First-principles data

compound & system & functional & remark & result \\
\hline
hydroxylated (0001) face of hexagonal La$_2$O$_3$ at an areal OH density of 10.0 nm⁻² & reaction [C4H9S]* + MoCl5 → Cl* + [C4H9S]MoCl4 at a full inhibitor layer of butanethiol (bound by BuSH + OH* → C4H9S* + H2O; 5.8 per nm²), 1.20 nm² cell & r²SCAN+rVV10 & an unconfirmed saddle; the slab has a lower form; the surface has many forms, and lower ones may exist & reacting Mo-S distance at the transition state 3.28 Å; reacting Cl-La distance at the transition state 3.96 Å; reacting Mo-Cl distance at the transition state 2.48 Å; reacting S-La distance at the transition state 3.09 Å \\
clean TiN (100) facet & reaction [C6H5S]* + Mo(CO)6 → [C6H5S]Mo(CO)5* + CO at a full inhibitor layer of benzenethiol (bound by PhSH → C6H5S* + ½ H2; 2.8 per nm²), less one molecule per cell,, 1.78 nm² cell & r²SCAN+rVV10 & - & reacting Mo-S distance at the transition state 3.22 Å; reacting Mo-C distance at the transition state 2.78 Å \\